Computed values

r2SCAN gives RbKTeSe2 [Cm] a density of 4.02 g/cm³, an energy above competing phases of 28 meV/atom and a cohesive energy of 2.74 eV/atom. PBE gives tetragonal AuIrTh [I4/mmm] a density of 15.91 g/cm³, an energy above competing phases of -34 meV/atom, a cohesive energy of 6.38 eV/atom and a states at Fermi level of 0.33 per eV per atom. r2SCAN+rVV10 gives Sn6SiO8 [F-43m] a density of 5.30 g/cm³, an energy above competing phases of 68 meV/atom and a cohesive energy of 4.94 eV/atom. r2SCAN+rVV10 predicts that zircon-type scandium orthoarsenate has a density of 4.45 g/cm³, an energy above competing phases of -113 meV/atom and a cohesive energy of 5.64 eV/atom. r2SCAN gives trigonal Al<sub>4</sub>Ga<sub>2</sub>O<sub>9</sub> [P-3c1] a density of 4.88 g/cm³, an energy above competing phases of 14 meV/atom and a cohesive energy of 5.91 eV/atom. PBE predicts that orthorhombic Al<sub>2</sub>NiPt<sub>2</sub>Sr [Cmmm] has a density of 9.24 g/cm³, an energy above competing phases of 20 meV/atom, a cohesive energy of 4.90 eV/atom and a states at Fermi level of 0.30 per eV per atom. r2SCAN gives hexagonal AuSiSr [P6<sub>3</sub>/mmc] a density of 7.06 g/cm³, an energy above competing phases of 24 meV/atom, a cohesive energy of 4.00 eV/atom and a states at Fermi level of 0.57 per eV per atom. r2SCAN+rVV10 gives hexagonal CaNaP [P-62m] a density of 2.15 g/cm³ and a cohesive energy of 3.18 eV/atom. r2SCAN predicts that CsBiPtO3 [C2/m] has a density of 6.62 g/cm³, an energy above competing phases of 142 meV/atom and a cohesive energy of 3.89 eV/atom. r2SCAN gives BaAuGa [P-6m2] a density of 7.90 g/cm³, a cohesive energy of 3.44 eV/atom and a states at Fermi level of 0.434 per eV per atom. r2SCAN gives pyrite-type rhodium diselenide a density of 7.83 g/cm³, an energy above competing phases of 62 meV/atom, a cohesive energy of 3.95 eV/atom and a states at Fermi level of 0.75 per eV per atom. When RhSe2 (Pa-3) is measured, the density is 8.03 g/cm³ (pyrite, powder, experimental density). r2SCAN+D4 gives rhombohedral GeScTe<sub>3</sub> [R-3] a density of 5.29 g/cm³ and an energy above competing phases of -36 meV/atom.